## BiAlTe<sub>3</sub> (bismuth aluminum telluride) [P6<sub>3</sub>mc]
r2SCAN+D4 results
enthalpy of formation: -0.34 eV/atom